Computed values

1. gas-phase abstraction Rh(cod)Cp + Br → Rh(cyclo[CH2CH2CHCHCH2CHCHCH])Cp + HBr, cod: 1,5-cyclooctadiene: PBE0-D3(BJ) on a saddle from the learned potential OrbMol-v2 (remark: not checked against measurements; DFT didn't confirm this saddle) TS electronic energy relative to isolated reactants (doublet surface) -41.9 kJ/mol
2. gas-phase oxidative addition IrCp + CH4 → IrH(CH3)Cp: r2SCAN-D4 on a saddle from the learned potential OrbMol-v2 (remark: not checked against measurements; DFT didn't confirm this saddle; strong spin-orbit coupling is left out) Eel(TS) − Eel(separated reactants) for singlet step 1 of 2 27.3 kJ/mol, transition-state electronic energy relative to the separated reactants, triplet path, step 1 of 2 7.1 kJ/mol
3. gas-phase abstraction SiH(N(CH3)2)3 + F → Si(N(CH3)2)3 + HF: PW6B95-D3(BJ) on a saddle from the learned potential OrbMol-v2 (remark: not checked against measurements; DFT didn't confirm this saddle) TS electronic energy relative to isolated reactants (doublet surface) -31.2 kJ/mol
4. gas-phase oxidative addition Rh(EtCp) + GeH4 → RhH(EtCp)(GeH3): PW6B95-D3(BJ) on a saddle from the learned potential OrbMol-v2 (remark: not checked against measurements; DFT didn't confirm this saddle) transition-state electronic energy relative to the separated reactants, triplet path, step 2 of 2 -102.2 kJ/mol
5. protolytic elimination of HCl from Ta(CH3)3Cl2 + N2H4 to form Ta(NH2NH)(CH3)3Cl in the gas phase: PBE0-D3(BJ) on a saddle from the learned potential OrbMol-v2 (remark: not checked against measurements; DFT didn't confirm this saddle) Eel(TS) − Eel(separated reactants) for singlet step 1 of 2 -13.6 kJ/mol